At the r2SCAN+rVV10 level, the (100) facet of cobalt zirconium germanide (Co$_{2}$ZrGe$_{2}$) (space group I4/mmm) (5.7 Å film) shows a specific surface energy of 2.55 J m-2.

According to HSE, GaTi$_{4}$C$_{2}$As (11-20) (space group P-6m2) (7.7 Å film) (remark: doubtful: it includes the strain energy of another functional's geometry) has a specific surface energy of 2.28 J m-2.

According to SevenNet-0 (machine-learned potential), the (010) facet of Zr-Co-Ni compound Zr$_{2}$CoNi (space group P2$_{1}$/m) (8.0 Å film) has a specific surface energy of 1.69 J m-2.

According to r²SCAN, the (110) surface of Fe4PtNi (space group Pmmm) (8.3 Å film) has a specific surface energy of 2.10 J m-2.

According to HSE, the (100) surface of Ni4ZnO5 (space group C2/m) (12.8 Å film) (remark: not the ground state; doubtful: it includes the strain energy of another functional's geometry) has a specific surface energy of 3.38 J m-2.

At the r²SCAN level, the (100) facet of thallium zinc tin selenide (Tl$_{2}$ZnSnSe$_{4}$) (space group I-42m) (12.0 Å film) shows a specific surface energy of 0.20 J m-2.

According to PET-OMat-S (machine-learned potential), the (110) facet of gallium aluminum nitride (GaAl$_{4}$N$_{5}$) (space group I4/m) (4.6 Å film) has a specific surface energy of 2.31 J m-2.

At the PET-MAD-S 1.6 (machine-learned potential) level, the (110) facet of Ba-Mg-In compound Ba$_{4}$MgIn (space group P4/mmm) (12.0 Å film) shows a specific surface energy of 0.37 J m-2.

At the PET-OMAD-S (machine-learned potential) level, the (110) facet of indium gallium telluride (In$_{2}$GaTe$_{3}$) (space group I4/mmm) (12.1 Å film) shows a specific surface energy of 0.17 J m-2.

According to HSE, the (100) surface of Hf3Al2 (space group P42/mnm) (3.7 Å film) (remark: doubtful: it includes the strain energy of another functional's geometry) has a specific surface energy of 2.16 J m-2.

According to HSE, Ba$_{2}$SbSnP (100) (space group P2$_{1}$/m) (22.1 Å film) has a specific surface energy of 0.27 J m-2.

According to r²SCAN, ScSr$_{2}$O$_{3}$F (100) (space group P4/nmm) (6.0 Å film) has a specific surface energy of 0.94 J m-2.

At the r2SCAN+D3(BJ) level, the (100) surface of TiWCu (space group P4/nmm) (4.7 Å film) shows a specific surface energy of 3.36 J m-2.

According to DFT-LDA, BiCaO$_{2}$I (110) (space group Cmcm) (10.5 Å film) (remark: doubtful: it includes the strain energy of another functional's geometry) has a specific surface energy of 0.89 J m-2.

At the mBEEF level, the (100) surface of CeOsSi3 (space group I4mm) (8.3 Å film) (remark: doubtful: it includes the strain energy of another functional's geometry) shows a specific surface energy of 1.52 J m-2.

At the GGA-PBEsol level, the (110) facet of Fe-Pd-Au compound Fe$_{2}$Pd$_{8}$Au (space group C2/m) (11.2 Å film) shows a specific surface energy of 1.99 J m-2.

At the r2SCAN+SOC level, the (010) facet of Nb-W-Mo compound NbWMo$_{4}$ (space group Cmm2) (8.9 Å film) (remark: doubtful: it includes the strain energy of another functional's geometry) shows a specific surface energy of 2.99 J m-2.

At the HISS level, the (001) facet of rhodium molybdenum oxide (Rh$_{2}$MoO$_{6}$) (space group P4$_{2}$/mnm) (18.0 Å film) (remark: doubtful: it includes the strain energy of another functional's geometry) shows a specific surface energy of 1.75 J m-2.

At the HSE level, CoI$_{2}$O$_{6}$ (100) (space group P2$_{1}$) (10.8 Å film) shows a specific surface energy of 0.50 J m-2.

At the GGA-PBEsol level, the (100) facet of Y-Pt-Bi compound Y$_{2}$Pt$_{2}$Bi (space group P4/mbm) (11.8 Å film) shows a specific surface energy of 1.32 J m-2.

According to rev-vdW-DF2, the (11-20) surface of Rb2NaMnH6 (space group P-3m1) (8.9 Å film) (remark: doubtful: it includes the strain energy of another functional's geometry) has a specific surface energy of 0.31 J m-2.

At the HSE level, the (101) surface of PtCuGa4 (space group P4/mmm) (13.5 Å film) (remark: doubtful: it includes the strain energy of another functional's geometry) shows a specific surface energy of 0.99 J m-2.

According to GGA-PBEsol, the (100) facet of Hf-Zr-Sn compound HfZrSn (space group P4/nmm) (4.1 Å film) has a specific surface energy of 1.80 J m-2.

According to SevenNet-l3i5 (machine-learned potential), the (001) facet of titanium tantalum carbide (Ti$_{3}$Ta$_{2}$C$_{4}$) (space group C2/m) (13.0 Å film) has a specific surface energy of 2.13 J m-2.